monoclinic HfO2 (P21/c), Si on Hf's site next to interstitial O, charge +1, spin 1/2, about C1 symmetry, nucleus: O with 4 Hf at 2.12 to 2.24 Å, 3.58 Å from the atom with the most spin
functional: PBEsol on HSE06 geometries
isotropic ¹⁷O hyperfine coupling a: -4.33 MHz
axial ¹⁷O hyperfine coupling b (A∥ = a + 2b): -4.42 MHz
quadrupole coupling eQVzz/h of ¹⁷O: -0.75 MHz
net spin on the atom (in its Voronoi cell): 0.027 electrons

RuI2 adsorbed on Al-terminated RuAl(100)
functional: optB88-vdW//rev-vdW-DF2
remark: the same calculation in rev-vdW-DF2 missed its lab check
formation energy (against Ru(s), HI(g) and H2(g)): -2.74 eV

*SiCl₃OCH₃ → *SiCl₂OCH₃ + *Cl on TaSi₂(101̄2) (Si-terminated)
functional: rev-vdW-DF2
Si-Cl distance in the transition state (breaking bond): 2.19 Å
magnitude of the transition state's imaginary frequency (rigid slab): 84 cm-1
net Bader charge on the adsorbate in the transition state: -0.25 e
zero-point correction to the forward barrier: -0.03 eV

single-layer SnS with the SnS structure, at -4% biaxial strain, uniform polarization reversal at fixed lattice, s is the path length over all atoms
functional: r2SCAN+rVV10
remark: not checked against measurements
energy relative to the start at s = 0.09 Å: 6.5 meV per 4-atom cell
energy relative to the start at s = 0.22 Å: 28.3 meV per 4-atom cell
energy relative to the start at s = 0.33 Å: 36.0 meV per 4-atom cell
energy relative to the start at s = 0.39 Å: 35.2 meV per 4-atom cell
energy relative to the start at s = 0.47 Å: 33.5 meV per 4-atom cell

bare tungsten(110) versus amorphous SiO₂, OH coverage 4.1 nm⁻², initial uptake of HfCl4 after the inhibitor dichlorodimethylsilane (100 Pa; a layer with a one-molecule gap in each cell wherever it stays), precursor at 10 Pa
functional: transition-state theory on r2SCAN+rVV10 (no better than guessing on published processes)
remark: this method missed its lab check on sticking probabilities; first steps on ideal surfaces, not a film's selectivity; one patch of a glass that a learned potential made; the slab has a lower form; this approach missed its lab check on selectivity; uptake on W(110) may be too high
log10 of the uptake rate on W(110) over that on SiO2 (150 °C): 0.0
log10 of the uptake rate on W(110) over that on SiO2 (250 °C): 0.0
log10 of the uptake rate on W(110) over that on SiO2 (350 °C): 0.0

w-GaN:La with La at 33.3% of cation sites, (0001) film at -2% biaxial strain, one quasi-random Ga32La16N48 cell
functional: HSE06 on r2SCAN+rVV10 geometries
remark: this method missed its lab check
computed band gap (counting any defect levels): 2.34 eV

pair of neutral Ni and Nb atoms in vacuum, lowest electronic state found, head-on collision, by centre-of-mass energy
functional: scalar-relativistic ωB97M-V
remark: not checked against measurements
distance of closest approach (at 1 eV): 1.707 Å
distance of closest approach (at 3 eV): 1.605 Å
distance of closest approach (at 10 eV): 1.432 Å
distance of closest approach (at 30 eV): 1.240 Å
distance of closest approach (at 100 eV): 1.009 Å
distance of closest approach (at 300 eV): 0.801 Å

C on N's site in a stack of monoclinic HfO₂(010) between TiN(001) electrodes, in the electrode's outer plane at interface 1, at a site bonded to 5 Ti, 9.4×10¹³ per cm²
functional: hybrid DFT (HSE06)
remark: one site in one model; not checked against measurements
formation energy at the electrode's Fermi level (against graphite and N2 molecules): 1.89 eV